Calculated properties

Q: What does r²SCAN give for C on Si's site next to interstitial C in 4H-SiC in P63mc (4H polytype, charge +1, Cs symmetry, local vibrational mode: the highest of 7, shared by the defect's C and C)?
A: The ¹²C→¹³C isotope shift of the harmonic frequency with both defect C atoms substituted is -55.0 cm⁻¹.

Q: What does r²SCAN give for Li_Ga-Si_Ga in GaN (charge -1, Cs symmetry, local vibrational mode: the 5th highest of 5 found about its light atoms, in a phonon gap) (remark: its lab check passed, but had no case like this; further local modes may be missing)?
A: The isotopic shift Δν in the harmonic approximation (³⁰Si relative to ²⁸Si at the Si atom of the defect) is -5.6 cm⁻¹.

Q: What does r²SCAN give for Ga_Si-Cᵢ in Si (charge 0, C2v symmetry, local vibrational mode: the highest of 2)?
A: The ¹²C→¹³C isotope shift of the harmonic frequency for the defect's C atom is -30.6 cm⁻¹.

Q: What does r²SCAN give for interstitial N in α-quartz SiO2 in P3221 (charge 0, C1 symmetry, local vibrational mode: the only one, mainly a stretch of O-N) (remark: its lab check passed, but had no case like this; may lie within the host's longitudinal optical band)?
A: The isotopic shift in harmonic frequency on replacing the defect's ¹⁴N with ¹⁵N is -22.5 cm⁻¹ and the harmonic isotopic shift on replacing ¹⁶O with ¹⁸O at a site 1.32 Å from the defect's N is -32.8 cm⁻¹.